Calculated properties

PBEsol run on DyNi2Si2 (I4/mmm) finished: net magnetic moment = 0.98 μB per atom
HSE06+SOC run on NdOBr (P4/nmm) finished: net magnetic moment = 0.98 μB per atom
DD-r²SCANH run on CsSiTe3 (Cc), neutral Si vacancy (site 1 of 2), 40-atom cell finished: calculated widest gap near the Fermi level = 2.104 eV, calculated gap between filled and empty levels = 2.104 eV
r2SCAN run on (10-10) delafossite silver indium oxide surface (R-3m), 3.8 Å slab finished: mean distance to the nearest neighbour = 2.057 Å, distance between the film's outermost nuclei = 3.734 Å, shortest distance between two atoms = 1.994 Å
LDA run on AgAlSe2 (silver aluminum diselenide) (P42/m), (101)-oriented surface, 17.2 Å slab finished: ionization potential = 6.10 eV
r²SCAN+SOC run on K3WS4 (I-43m) finished: density of states within about 0.4 eV of the Fermi level = 0.552 states/eV per atom
r2SCAN run on Ba2AgAuSb2 (P-6m2) finished: lattice constant a = 4.827 Å, lattice constant c = 9.381 Å
MGGAC run on Hf2ZrC2N (P3m1) finished: density of states within about 0.4 eV of the Fermi level = 0.159 states/eV per atom
PBEsol run on MgWO4 (I41/a) finished: formation energy = -2.40 eV per atom [measured: MgWO4 (P2/c): formation enthalpy = -345.2 kcal/mol (298 K)]
r²SCAN+SOC run on (11-20) Co2AuCuSn4 surface (P-3m1), 10.1 Å slab finished: calculated band gap = 0.00 eV
PBEsol run on La5FeAg2 (Pbam) finished: volume = 28.2 Å³ per atom
N12 run on Pb10Mg2Te3Se6S3 (I4/mmm) (remark: doubtful: the gap is so narrow that the bands may be inverted) finished: hole mass (harmonic mean over directions) = 0.128 m_e